Calculated properties

According to DFT (r2SCAN), tetragonal Hf₅MnZn₄ [P4/mmm, No. 123] has a mean Bader charge (Hf) of 1.12 e, a mean Bader charge (Mn) of -1.28 e and a mean Bader charge (Zn) of -1.08 e.
At the DFT (r2SCAN) level, CsCd2F6 [P-31m] shows a mean Bader charge (Cs) of 0.95 e, a mean Bader charge (Cd) of 1.58 e and a mean Bader charge (F) of -0.68 e.
At the DFT (r2SCAN) level, cubic ScNi₄Sb [F4̄3m, No. 216] shows a mean Bader charge (Sc) of 1.57 e, a mean Bader charge (Ni) of -0.36 e and a mean Bader charge (Sb) of -0.12 e.
At the DFT (r2SCAN) level, monoclinic MgPd₂Ag₂ [C2/m, No. 12] shows a mean Bader charge (Mg) of 1.60 e, a mean Bader charge (Pd) of -0.59 e and a mean Bader charge (Ag) of -0.21 e.
At the DFT (r2SCAN) level, orthorhombic NaCuPaS₃ [Cmcm, No. 63] shows a mean Bader charge (Na) of 0.89 e, a mean Bader charge (Cu) of 0.41 e, a mean Bader charge (Pa) of 2.18 e and a mean Bader charge (S) of -1.16 e.
At the DFT (r2SCAN) level, monoclinic Ti₂NiPd [Pm, No. 6] shows a mean Bader charge (Ti) of 1.29 e, a mean Bader charge (Ni) of -1.14 e and a mean Bader charge (Pd) of -1.45 e.
At the DFT (r2SCAN) level, LaInAl [Immm] shows a mean Bader charge (La) of 1.42 e, a mean Bader charge (In) of -1.43 e and a mean Bader charge (Al) of 0.01 e.
According to DFT (r2SCAN), hexagonal Mg₃Cu₂AgIn₃ [P6̄2m, No. 189] has a mean Bader charge (Mg) of 1.54 e, a mean Bader charge (Cu) of -0.77 e, a mean Bader charge (Ag) of -1.67 e and a mean Bader charge (In) of -0.47 e.
At the DFT (r2SCAN) level, ZrRh3B [Pm-3m] shows a mean Bader charge (Zr) of 1.87 e, a mean Bader charge (Rh) of -0.63 e and a mean Bader charge (B) of 0.02 e.
At the r²SCAN+rVV10 level, monoclinic La₆As₅F [C2/m, No. 12] shows a mean Bader charge (La) of 1.61 e, a mean Bader charge (As) of -1.75 e and a mean Bader charge (F) of -0.90 e.
At the DFT (r2SCAN) level, SrCaGa [C2/m] shows a mean Bader charge (Sr) of 1.09 e, a mean Bader charge (Ca) of 1.09 e and a mean Bader charge (Ga) of -2.18 e.
According to r²SCAN+U, Ce₂Zr₂O₇ pyrochlore has a mean Bader charge (Ce) of 2.16 e, a mean Bader charge (Zr) of 2.68 e and a mean Bader charge (O) of -1.38 e.
At the r²SCAN+rVV10 level, orthorhombic ordered Rb₀.₈K₀.₂H [Immm, No. 71] shows a mean Bader charge (Rb) of 0.77 e, a mean Bader charge (K) of 0.79 e and a mean Bader charge (H) of -0.77 e.
According to DFT (r2SCAN), Rb3TbHo2O6 [C2/m] has a mean Bader charge (Rb) of 0.81 e, a mean Bader charge (Tb) of 2.12 e, a mean Bader charge (Ho) of 2.13 e and a mean Bader charge (O) of -1.46 e.
According to DFT (r2SCAN), hexagonal CaLaIn [P6₃/mmc, No. 194] has a mean Bader charge (Ca) of 1.20 e, a mean Bader charge (La) of 1.07 e and a mean Bader charge (In) of -2.27 e.
At the r²SCAN+rVV10 level, (NH4)2Zn(H2P2O7)2·2H2O [P-1] shows a mean Bader charge (N) of -1.18 e, a mean Bader charge (H) of 0.58 e, a mean Bader charge (Zn) of 1.47 e, a mean Bader charge (P) of 3.87 e and a mean Bader charge (O) of -1.50 e.
At the r²SCAN+rVV10 level, monoclinic Bi₃Se₂S₂ [C2/m, No. 12] shows a mean Bader charge (Bi) of 1.14 e, a mean Bader charge (Se) of -0.81 e and a mean Bader charge (S) of -0.89 e.
According to r²SCAN+rVV10, monoclinic ZnMnGa₄Se₈ [C2, No. 5] has a mean Bader charge (Zn) of 0.81 e, a mean Bader charge (Mn) of 1.12 e, a mean Bader charge (Ga) of 1.07 e and a mean Bader charge (Se) of -0.78 e.
According to r²SCAN+rVV10, orthorhombic SrIrSb₂ [Immm, No. 71] has a mean Bader charge (Sr) of 1.38 e, a mean Bader charge (Ir) of -1.17 e and a mean Bader charge (Sb) of -0.10 e.
According to r²SCAN+rVV10, cubic Y₂InTe₄ [Fd3̄m, No. 227] has a mean Bader charge (Y) of 1.85 e, a mean Bader charge (In) of 0.75 e and a mean Bader charge (Te) of -1.11 e.
According to DFT (r2SCAN), cubic V₃Al₂N [P4₁32, No. 213] has a mean Bader charge (V) of 0.71 e and a mean Bader charge (N) of -1.70 e.
At the DFT (r2SCAN) level, orthorhombic SmCoC₂ [Amm2, No. 38] shows a mean Bader charge (Sm) of 1.75 e, a mean Bader charge (Co) of 0.14 e and a mean Bader charge (C) of -0.94 e.
At the r²SCAN+U level, monoclinic PbCuPdF₆ [C2, No. 5] shows a mean Bader charge (Pb) of 1.66 e, a mean Bader charge (Cu) of 1.44 e, a mean Bader charge (Pd) of 1.14 e and a mean Bader charge (F) of -0.71 e.
At the r²SCAN+rVV10 level, monoclinic CH₇N₇O₄ [Pc, No. 7] shows a mean Bader charge (C) of 1.84 e, a mean Bader charge (H) of 0.48 e, a mean Bader charge (O) of -0.51 e and a mean Bader charge (N) of -0.45 e.
At the r²SCAN+rVV10 level, orthorhombic RbCeMgTe₃ [Cmcm, No. 63] shows a mean Bader charge (Rb) of 0.81 e, a mean Bader charge (Ce) of 1.71 e, a mean Bader charge (Mg) of 1.59 e and a mean Bader charge (Te) of -1.37 e.
According to DFT (r2SCAN), tetragonal Y₃MnPd₁₂ [P4/mmm, No. 123] has a mean Bader charge (Y) of 1.74 e, a mean Bader charge (Mn) of 0.96 e and a mean Bader charge (Pd) of -0.51 e.
According to DFT (r2SCAN), triclinic Ag₃AuF₁₂ [P1̄, No. 2] has a mean Bader charge (Ag) of 1.43 e, a mean Bader charge (Au) of 2.17 e and a mean Bader charge (F) of -0.54 e.
According to DFT (r2SCAN), Sc5MgIn6 [Immm] has a mean Bader charge (Sc) of 1.28 e, a mean Bader charge (Mg) of 1.44 e and a mean Bader charge (In) of -1.31 e.
According to DFT (r2SCAN), triclinic Sm₃(BO₃)S₃ [P1̄, No. 2] has a mean Bader charge (Sm) of 2.08 e, a mean Bader charge (B) of 2.40 e, a mean Bader charge (O) of -1.56 e and a mean Bader charge (S) of -1.31 e.
At the r²SCAN+U level, rhombohedral K₂GaNpCl₆ [R3, No. 146] shows a mean Bader charge (K) of 0.88 e, a mean Bader charge (Ga) of 0.77 e, a mean Bader charge (Np) of 2.10 e and a mean Bader charge (Cl) of -0.77 e.
At the DFT (r2SCAN) level, SrAu2In3 [C2/m] shows a mean Bader charge (Sr) of 1.45 e, a mean Bader charge (Au) of -1.16 e and a mean Bader charge (In) of 0.29 e.
At the DFT (r2SCAN) level, SrGeSeO6 [P312] shows a mean Bader charge (Sr) of 1.72 e, a mean Bader charge (Ge) of 2.54 e, a mean Bader charge (Se) of 2.91 e and a mean Bader charge (O) of -1.19 e.